{"compound": "cation–anion codoped Pca2₁ ZrO2 (Sc on 3.12% of cation sites, H on 1.56% of anion sites)", "system": "mechanically free, single Zr31ScO63H SQS, monodomain, long axis as 1, polarization as 3, sign of P taken from the fluorite reference", "method": "LDA", "remark": "not checked against measurements", "e33 [C/m2]": -1.69, "e31 [C/m2]": -1.13, "e32 [C/m2]": -1.66, "e15 [C/m2]": -0.18, "e24 [C/m2]": 0.73}
{"compound": "thermal ALD of MoSi2 on Si-terminated tetragonal MoSi2(112) from Mo(N(CH3)2)4, then Si2H6", "system": "doses: 10 Pa for 2 s then 100 Pa for 10 s, with 5 s purges", "method": "a mean-field microkinetic model on r2SCAN+rVV10//rev-vdW-DF2 (worse than guessing on published processes)", "remark": "this model missed its lab check; growth from the precursor alone may be false; the model has no sink for the precursor's carbon, so any that stays limits growth; no sign that the precursor is stable; saturation is unsure, as dense layers rebuild the surface", "maximum ALD window temperature in a 50–400 °C scan [°C]": 200}
{"compound": "oxygen-transfer redox reaction Mo(CH2CHCHCH2)2(g) + N2O(g) → MoO(CH2CHCHCH2)2(g) + N2(g)", "method": "transition-state theory with Eckart tunneling on ωB97M-V//ωB97X-D3(BJ)", "remark": "this method missed its lab check on rates; needs a change of spin, so may be far slower; overstated, as the saddle lies below the reactants; a far lower saddle may exist", "triplet-channel log_10(reaction probability per collision) at 100 °C and p → ∞": 0.0, "triplet-channel log_10(reaction probability per collision) at 200 °C and p → ∞": -0.2, "triplet-channel log_10(reaction probability per collision) at 300 °C and p → ∞": -0.6, "triplet-channel log_10(reaction probability per collision) at 400 °C and p → ∞": -1.0}
{"compound": "H-terminated 4H-SiC(000-1) (one H per top C) with 12.2 H per nm² replaced by I", "system": "removal of one surface atom as SiI3(g), surface unit cell of 0.98 nm²", "method": "HSE06//r2SCAN+rVV10", "remark": "not checked against measurements; a rebuilt layer, which a real surface needn't reach; an upper bound; on the hexagonally stacked one of this polytype's two terraces", "removal energy at the easiest site found, with any ligands taken from the surface [eV]": 3.22}
{"compound": "rock-salt magnesia", "system": "titanium–fluorine complex (Ti_Mg–F_O), charge 0, spin 3/2, about Cs symmetry, nucleus: O with 6 Mg at 2.10 to 2.13 Å, 3.58 Å from the atom with the most spin, mean of 2 alike", "method": "r2SCAN on HSE06 geometries", "eQV_zz/h at the ¹⁷O nucleus [MHz]": 0.40, "net spin within the atom's Voronoi cell [electrons]": 0.011}
{"compound": "amorphous 1:1:2 indium-gallium-zinc oxide", "system": "O atom (bonded to 1 In and 2 Zn at 1.82 to 2.14 Å), no defects, quench #8", "method": "HSE06 on r2SCAN geometries", "remark": "such values missed their lab check; a learned potential made the glass", "¹⁷O C_Q [MHz]": 4.04}
{"compound": "pristine bixbyite-type In2O3(111)", "system": "Cl atom (bonded to Mo, and to In of the surface) of intact adsorbed MoO2Cl2, at a coverage of 0.56/nm²", "method": "r2SCAN ΔSCF on r2SCAN+rVV10 geometries", "remark": "its lab check passed, but had no case like this; at best metastable, as a reacted form is lower", "Cl 2p3/2 BE (vs. E_vac of the adsorbate-free surface, one-point calibration to experiment) [eV]": 204.54}
{"compound": "InN(0001) with H background coverage around the reaction site", "system": "reaction H2O(g) + C2H5* → OH* + C2H6(g) (exchange with a surface group; the molecule's H atom bonds to the surface group's C atom, and the rest of the molecule stays on the surface) at a surface In atom, H on 3 of every 4 surface atoms, including a neighbouring In, 1.30 nm² slab cell", "method": "r2SCAN+rVV10", "remark": "not checked against measurements", "activation barrier from the adsorbed state [eV]": 0.86, "TS energy vs. separated reactants [eV]": -0.30, "reverse activation barrier measured from the adsorbed final state [eV]": 0.93}
{"compound": "monolayer α-In2Se3-type Ga2S2Se whose planes run S, Ga, Se, Ga, S from the bottom", "system": "in a form with both metals fourfold, on the polar form's lattice", "method": "PBEsol", "remark": "not checked against measurements", "total energy referenced to the polar state [meV per 5-atom cell]": 91.00}
{"compound": "monoclinic gallium(III) oxide", "system": "indium–iron complex (In_Ga–Fe_Ga), charge +1, spin 2, on the Ga site with 6 O at a mean 2.00 Å and the Ga site with 6 O at a mean 2.00 Å, about C1 symmetry, nucleus: Fe with 6 O at 1.82 to 2.10 Å, part of the defect and with the most spin", "method": "HSE06", "remark": "the ground state is unsure", "net spin within the atom's Voronoi cell [electrons]": 3.647, "site-projected net spin of s character (PAW sphere) [electrons]": 0.017, "site-projected net spin of p character (PAW sphere) [electrons]": 0.026, "d contribution to the site's PAW-sphere spin magnetisation [electrons]": 3.581}
{"compound": "clean (1-102) face of Al2O3 in the alpha phase", "system": "surface Al atom (bonded to 5 O, and to F of the adsorbate; level with the adsorbate-free surface's top heavy atom) beside reacted HF (split into F (on Al) and H (on O)), at a coverage of 0.82/nm²", "method": "PBEsol ΔSCF on r2SCAN+rVV10 geometries", "remark": "its lab check passed, but had no case like this; other products may be lower", "XPS chemical shift of Al 2p3/2 from the substrate component [eV]": 0.05}
{"compound": "gaseous SeMe(tBu)", "system": "name: (tert-butyl)(methyl)selenium", "method": "ωB97X-D3(BJ)", "shortest distance from the central selenium atom to a ligand carbon atom [Å]": 1.934, "longest centre–ligand distance r_max(Se–C) [Å]": 1.968, "∠C–Se–C [deg]": 101}
{"compound": "second transition state in the aqueous cleavage of the Si-H bond of SiH(SiH3)(OH)-H (a cluster model of silicon) by F⁻", "system": "3 further explicit waters, etchant at 1 mol/L, associative path; at this point: Si-H breaks and 2 H transfers", "method": "B3LYP-D4/C-PCM", "distance between the central Si and the leaving H [Å]": 2.042, "imaginary frequency (absolute value) [cm⁻¹]": 913}
{"compound": "low quartz (silicon dioxide)", "system": "potassium–gallium complex (K_i–Ga_Si), lowest-energy structure taken separately for each charge", "method": "DD-r2SCAN", "remark": "depends on the cell's size; not checked against measurements", "V_rel (q = 0) [Å^3]": 47.6, "slope of the defect formation energy versus biaxial strain in the (001) plane (tensile positive) for charge state 0 [meV/%]": -224, "strain derivative of the defect formation energy for uniaxial stress along [100] (tensile strain positive), charge state 0, minimum over defect orientations [meV/%]": -138, "dE_f/dε for uniaxial stress ∥ [100] (ε > 0 in tension, q = 0, max. over orientations) [meV/%]": -63}
{"compound": "polar orthorhombic (Pca21) HfO2 with Al on 12.5% of the cation sites and compensating vacancies on 3.12% of the O sites", "system": "(111) film at 0% biaxial strain, one quasi-random Hf28Al4O62 cell, uniform polarization reversal with the polar and spacer layers swapping roles", "method": "PBEsol", "remark": "not checked against measurements; a more distorted form of the stress-free polar phase is lower", "energy difference between the reversed and initial states at fixed dopant positions [meV per formula unit]": -23.7, "spontaneous polarisation along c, taken as half the switched charge [μC/cm2]": 34.1}
{"compound": "Cu-on-Si substitutional defect at the Σ9 (221)/[1-10] symmetric tilt GB in CoSi2 (fluorite structure)", "system": "one impurity atom per 1.27 nm²", "method": "PBEsol", "remark": "not checked against measurements", "solute-induced change in the work of separation per solute atom in the Rice-Wang model, solute staying where cleavage leaves it (negative = embrittling) [eV]": 0.26}
{"compound": "amorphous In-Ga mixed oxide with a molar In-to-Ga ratio of 3:1", "system": "O atom (bonded to 3 In; 3.21 Å from the defect) at an O vacancy (charge 0; the missing O was bonded to 3 In and 1 Ga; nearest metals In at 1.7 Å, In at 2.0 Å, Ga at 2.4 Å, In at 2.7 Å and In at 3.6 Å)", "method": "LAK on r2SCAN geometries", "remark": "such values missed their lab check; a learned potential made the glass", "¹⁷O C_Q [MHz]": 4.62}
{"compound": "the gas-phase protolysis Pt(acac)2 + HN(CH3)2 → Pt(N(CH3)2)(acac) + Hacac", "system": "Hacac: acetylacetone (enol), acac: acetylacetonate", "method": "ωB97M-V//ωB97X-D3(BJ)", "Eckart tunneling correction factor for the highest transition state at 100 °C": 1, "Eckart tunneling correction factor for the highest transition state at 200 °C": 1, "Eckart tunneling correction factor for the highest transition state at 300 °C": 1, "Eckart tunneling correction factor for the highest transition state at 400 °C": 1}
{"compound": "orthorhombic yttrium trifluoride", "space_group": "Pnma", "system": "argon interstitial (Ar_i)", "method": "HSE06", "remark": "the carriers may be the host's own; a lower state may be missing; a charge may not be stable; the host's gap may be too narrow; this method missed its lab check", "(0/-2) CTL above the VBM [eV]": 9.05, "(0/-2) CTL below the CBM [eV]": 1.18, "(-2/-4) CTL above the VBM [eV]": 9.75, "(-2/-4) CTL below the CBM [eV]": 0.47}
{"compound": "B at the coincidence interface of Ir(111) with N-terminated wurtzite AlN(000-1)", "system": "one solute atom per 0.77 nm², matched at 4:3 surface cells, rotated by 30°, AlN strained by 1% and 1%", "method": "RPBE", "remark": "not checked against measurements; an idealized interface, with no sites tried inside the AlN", "E_seg at the most stable segregation site, relative to an interstitial site in bulk Ir (negative if bound) [eV]": -1.14}
{"compound": "zirconium disilicide", "space_group": "Cmcm", "system": "vanadium incorporated on the zirconium sublattice, chemical-potential range limited by precipitation of the pure elements or by vacancies forming spontaneously, without other compounds as competing phases", "method": "RPBE on r2SCAN geometries", "remark": "not checked against measurements", "dissolution energy of V from bulk V (Zr-rich) [eV]": 1.59, "dissolution energy of V from bulk V (Si-rich) [eV]": -0.07}
{"compound": "β-Si3N4(0001) with surface densities of 6.0 nm⁻² for NH2 and 6.0 nm⁻² for NH", "system": "band of the Si-N stretch of NH2 bonded to Si (3 modes per cell) at the reacting site after the step N-H* + HfBr4 → N-HfBr3* + HBr, 1.5 nm² supercell", "method": "r2SCAN+rVV10", "remark": "the product may have lower forms", "average length of the bonds undergoing the stretching vibration [Å]": 1.725, "Cartesian force constant of the bonded pair projected onto the bond axis [eV/Å²]": 20.4}
{"compound": "amorphous Al2O3 on amorphous InGa3Zn2O8", "system": "O vacancy with added S (charge +6; 0.3 Å into the amorphous InGa3Zn2O8 from the interface; nearest its centre are S at 0.0 Å, O at 1.5 Å and O at 1.6 Å) in a stack", "method": "PBEsol on HSE06 geometries", "remark": "atoms' shifts narrowly missed their lab check; one small model of the interface; includes a wider rearrangement of the stack; an unsure alignment; atoms move off their sites; the passivant doesn't stay bonded at the defect", "defect-induced initial-state O 1s core-level shift for one atom 1.5 Å from the defect center [eV]": 2.26, "defect-induced chemical shift of the oxygen 1s binding energy (initial state, one atom, lower-valued of 2 environments at 1.6 Å from the defect centre) [eV]": 2.03, "initial-state O 1s core-electron binding energy shift (ΔCEBE) induced by the defect on one atom lying 1.6 Å from its centre, the higher in value of 2 classes at that radius [eV]": 2.11, "defect-induced initial-state O 1s core-level shift for one atom 2.6 Å from the defect center [eV]": 0.32, "defect-induced initial-state Ga 2p core-level shift for one atom 2.7 Å from the defect center [eV]": 0.65, "defect-induced initial-state O 1s core-level shift for one atom 3.0 Å from the defect center [eV]": 0.05}
{"compound": "a Ga vacancy with added H near the interface of Si3N4 on the polar faces of Al0.25Ga0.75N", "system": "3.2 Å into the Al0.25Ga0.75N from interface 1, the metal face, (0001), of Al0.25Ga0.75N against Si3N4", "method": "HISS", "remark": "one site in one model; a broken-symmetry spin state; the same calculation in HSE06 missed its lab check", "trap energy ET − EV for the +1/0 transition, with respect to the Al0.25Ga0.75N valence band [eV]": 1.35}
{"compound": "amorphous In-Ga-Zn oxide (In:Ga:Zn = 2:1:2)", "system": "O atom (bonded to 2 Ga and 2 Zn; 2.93 Å from the defect) at an O vacancy with one H 2.2 Å away (charge -1; as H on metal; the missing O was bonded to 3 In and 1 Ga; the metals nearest to the vacant site are Ga at 1.6 Å, In at 2.2 Å, In at 2.5 Å, In at 2.5 Å and Ga at 3.4 Å)", "method": "r²SCAN", "remark": "such values missed their lab check; a learned potential made the glass; it may ionize in a larger cell; metals trap two of the electrons, and in HSE06 such forms are almost never as stable as charge +1", "¹⁷O C_Q [MHz]": 2.75, "EFG asymmetry parameter η": 0.12}
{"compound": "nonpolar o-phase (Pbcn) HfO2 (010) film with 6 layers of metal ions and vacuum on both sides", "system": "Miller indices referred to a 4.9 × 5.7 × 5.2 Å cell, 2 H2O adsorbed per 25 Å² surface cell on each side", "method": "r2SCAN+rVV10", "remark": "not checked against measurements; it may have no barrier to the lower form; sensitive to the arrangement of H; only metastable", "avg. O bond length (O CN = 2, lower-E_vac side) [Å]": 2.00, "average net charge from Bader partitioning for oxygen bonded to 2 cations at the surface with the lower vacuum energy level [e]": -1.29, "avg. O bond length (O CN = 3, lower-E_vac side) [Å]": 2.10, "average net charge from Bader partitioning for oxygen bonded to 3 cations at the surface with the lower vacuum energy level [e]": -1.34, "average bond length d of OH with 1 cation neighbor on the lower-vacuum-level side [Å]": 2.07, "mean QTAIM charge of OH bonded to 1 cation at the surface with the lower vacuum energy level [e]": -0.68}
{"compound": "ferroelectric LN", "system": "gold incorporated on the niobium sublattice (Au_Nb)", "method": "r²SCAN", "Bader charge on Au for defect charge state q = 0 [e]": 1.77, "Bader charge on Au for defect charge state q = -2 [e]": 1.32, "Bader charge on Au for defect charge state q = -3 [e]": 1.05, "Bader charge on Au for defect charge state q = -4 [e]": 0.49}
{"compound": "clean Si(111)-2×2 with adatoms", "system": "reaction In(CH3)3(g) → In(CH3)2* + CH3* (dissociative adsorption; In(CH3)2 goes to the Si rest atom and CH3 to the Si adatom) at an adatom and the nearest rest atom (bare Si and bare Si), 1.54 nm² cell", "method": "r2SCAN+rVV10", "zero-point vibrational energy (ZPVE) correction to the barrier height, measured from the adsorbed state [eV]": -0.01, "zero-point energy correction to the transition-state energy relative to the separated reactants [eV]": 0.00, "ZPE contribution to the adsorption energy of the precursor state before reaction [eV]": 0.01, "ZPE contribution to the overall reaction energy, from the separated reactants to the product [eV]": 0.07}
{"compound": "tungsten disilicide", "space_group": "I4/mmm", "system": "Cl at a vacancy trap on the W sublattice", "method": "RPBE on rescaled r2SCAN geometries", "remark": "not checked against measurements", "log₁₀(N_vac/N_host) for a trapped Cl fraction of 0.5 at T = 100 °C": -74.9, "log₁₀(N_vac/N_host) for a trapped Cl fraction of 0.5 at T = 400 °C": -41.7, "log₁₀(N_vac/N_host) for a trapped Cl fraction of 0.5 at T = 800 °C": -26.4}
{"compound": "migration of atomic nitrogen into the Ru(10-15) stepped surface", "system": "initial state: most stable surface site, final state: most stable subsurface site down to 2.15 Å, moving atom: the most weakly adsorbed of 10 N per cell (9.9 nm⁻²), others remain adsorbed", "method": "RPBE + harmonic transition-state theory on rescaled rev-vdW-DF2 geometries and vibrations", "remark": "not checked against measurements; metastable, as a structure with two adatoms bonded lies lower; rough, as the saddle is mainly a motion of other atoms; the saddle leads to a state with another adatom moved", "log₁₀[k(200 °C)/s⁻¹]": -3.6, "log₁₀[k(300 °C)/s⁻¹]": -0.7, "log₁₀[k(400 °C)/s⁻¹]": 1.4}
{"compound": "amorphous Ga-Zn mixed oxide with a molar Ga-to-Zn ratio of 2:1", "system": "Ga atom (bonded to 4 O; 2.41 Å from the defect) at interstitial H (charge +1; as a hydroxyl; nearest metals Ga at 2.4 Å, Zn at 2.4 Å, Ga at 2.6 Å, Ga at 3.1 Å and Ga at 3.3 Å)", "method": "LAK on r2SCAN geometries", "remark": "such values missed their lab check; a learned potential made the glass", "⁷¹Ga QCC (C_Q) [MHz]": -22.2}
{"compound": "Si–O bond cleavage in Si(OSiH3)(OH)F-OSiH3 (SiO2 cluster model) by HO2⁻ in aqueous solution with the anion's O–O bond left intact", "system": "3 extra explicit H2O, [etchant] = 1 M, associative pathway", "method": "r2SCAN-D4/SMD//B3LYP-D4", "remark": "this method missed its lab check", "Gibbs free energy barrier at 25 °C (largest rise from the reactants or any preceding minimum) [kJ/mol]": 61.0, "log10 k (Eyring, per bond, k in s⁻¹, 25 °C, 1 M etchant)": 2.1}